Computed values

Calculations on LiSeAsS (Cm) ((100) biaxial strain, ε = +1%) with MN12-SX yield an onset energy of strong light absorption (abs. coeff. 10/μm) of 1.138 eV, a reflectance (589 nm) of 34.48 %, a RI at 589 nm of 2.679, a 589 nm extinction coefficient of 1.680, a RI at 193 nm of 2.011 and a 193 nm extinction coefficient of 1.360. With GGA-PBEsol, we obtain for a sheet of Ta2MoS6 a formation energy of -1.04 eV atom⁻¹. Calculations on Mn2CoSn3 (Cmmm) with WC yield a magnetic moment per atom of 0.81 μB/atom. Calculations on NiV (P4/mmm) (+0.5% strain applied along the [001] axis) with r²SCAN yield a volume per atom of 11.6 A^3/atom. Calculations on AlNa₂BO₄ (I4̄) with SevenNet-l3i5 (machine-learned potential) yield a volume per atom of 10.6 A^3/atom. In the lab, unstrained VO2 (P21/c) shows a band gap of 0.6 eV (298 K). Calculations on rutile VO₂ (applied [110]–[001] shear of +1.12%) with HSE (remark: doubtful: the cells may be in different spin or electronic states, so their differences needn't come from the stated change) yield a calculated VBM–CBM gap of 0.49 eV. Calculations on CaInCl3 (R3m) with r²SCAN yield a bulk modulus K of 22 GPa. With HSE06+D3(BJ), we obtain for C₅₀H₄₈N₆Se₂ (P1̄) (remark: doubtful: it includes the strain energy of another functional's geometry) a formation energy of 0.03 eV atom⁻¹. Calculations on Nb3Cr5C4 (P4mm) (spins ferromagnetic) with DFT-LDA yield a DOS near E_F (about ±0.4 eV) of 0.641 states/eV per atom, a spin polarization ratio near the Fermi energy of 14.96 % and a maximum local spin moment of 1.458 μ_B. Calculations on Ge₂BiSc₃Te₈ (Pm) with PET-MAD-S 1.6 (machine-learned potential) (remark: doubtful: it includes the strain energy of another functional's geometry) yield a formation energy of -0.80 eV atom⁻¹. With HSE06@PBE, we obtain for W4S3Se5 (Pm) a calculated VBM–CBM gap of 1.37 eV. Calculations on Cu₉FeTi₂ (P4/mmm) with GGA-PBEsol yield a bulk modulus K of 154 GPa. In the lab, unstrained ZnCu2SiS4 (wurtz-stannite, Pmn21) shows a smallest direct gap of 3.32 eV (300 K). With evGW0@PBEsol, we obtain for wurtz-kesterite ZnCu₂SiS₄ ((001) biaxial strain, ε = -4.5%) a calculated minimum vertical band gap of 2.635 eV. Calculations on Bi₂O₂Te (I4/mmm) (applied [100]–[001] shear of +1.5%) with HSE yield a calculated VBM–CBM gap of 0.31 eV. With MACE-MPA-0 (machine-learned potential), we obtain for Zn₂HgCdS₄ (I4̄2m) a bulk modulus K of 59 GPa. With GGA-PBEsol, we obtain for L12 Ni3Sn (Pm-3m) (+1% biaxial strain in the (001) plane, other dimensions held) (remark: doubtful: the average over energy may be far from the value at the Fermi level itself, and can even change the other way) a DOS near E_F (about ±0.2 eV) of 0.719 states/eV per atom. Calculations on In₂FeS₄ (I4̄) ((110) biaxial strain, ε = -0.5%) with r²SCAN yield a maximum local spin moment of 3.414 μ_B, a strain energy of 0.365 meV/atom and an average in-plane stress (tensile positive) of -0.398 GPa. Calculations on Sc₃As₂S (P6₃/mmc) with WC (remark: doubtful: it includes the strain energy of another functional's geometry) yield a formation energy of -1.69 eV atom⁻¹. With GGA-PBEsol, we obtain for BiInRb₂I₆ (R3) (remark: without LO-TO splitting) an ω_max(Γ) of 108 1/cm. As measured, HfSi (Pnma) has a formation enthalpy of -34 kcal/mol (298 K, listed as formation energy). Calculations on FeB-type HfSi (Pnma) with GGA-PBEsol yield a formation energy of -0.90 eV atom⁻¹. Calculations on Sc8Ge2N2Se3S (C2/m) with BEEF-vdW yield a DOS near E_F (about ±0.4 eV) of 0.360 states/eV per atom. Calculations on ZrInAl2 (P4/mmm) with HSE yield a DOS near E_F (about ±0.2 eV) of 0.465 states/eV per atom, a Voigt–Reuss–Hill shear modulus of 45.89 GPa, an aggregate Young's modulus Y (VRH) of 119.1 GPa, an elastic stiffness c11 of 143.9 GPa, an elastic stiffness c12 of 95.14 GPa and an elastic stiffness c13 of 58.10 GPa. Calculations on ScSr₂O₃F (P4/nmm) with r²SCAN yield an electron effective mass of 0.49 m₀. Calculations on CdSnTeSe (P4/mmm) (P = 3 GPa) with DFT-LDA yield a DOS near E_F (about ±0.2 eV) of 0.177 states/eV per atom and an average electron speed at the Fermi level of 7.886 10⁵ m/s.